Calculated properties

- w-aluminum nitride, (10-10) surface, 21.4 Å slab: PBE+D3 calculated band gap 2.9 eV [measured: bulk AlN (wurtzite, P63mc): band gap = 6.2 eV (298 K)]
- titanium monosilicide (TiSi) in Cmmm, orthorhombic, (0 1 0) surface, 8.4 Å slab: DFT-PBEsol density of states within about 0.2 eV of the Fermi level 0.874 states/eV per atom
- HfZrCN in P4/mmm, neutral N vacancy, 32-atom cell: DFT (r2SCAN) mean outward shift of the defect site's first shell of neighbours 0.082 Å, largest shift of a host atom 0.091 Å
- RhCo intermetallic in Pmmn, orthorhombic, (1 0 0) surface, 7.8 Å slab: optB88-vdW magnetic moment 1.0 μB/atom
- La₂Si₃N₄O₃ in P-42₁m, tetragonal, substitutional B impurity at the Si site (next to 4 N), doped with 16.7% boron: DFT-PBEsol net spin moment of the cell 0.943 μB, largest spin moment on one atom 0.138 μB
- TiMoAl₆ intermetallic in C2/m, monoclinic: DFT-PBE formation energy -0.4 eV/atom
- ZrTi₃N₄ (zirconium titanium nitride) in Pm-3m, cubic, substitutional Pb impurity at the Zr site, 1/4 substitution: BLYP density of states within about 0.4 eV of the Fermi level 0.422 states/eV per atom
- WMoSeSTe₂ in P3m1, trigonal, substitutional P impurity at the Se site, 1/4 substitution: PET-OMat-S (machine-learned potential) (remark: doubtful: it includes the strain energy of another functional's geometry) substitution energy 0.9 eV